Within PBEsol, orthorhombic Ba₃GeO in Cmcm is found to have a formation energy from the elements of -1.27 eV/atom.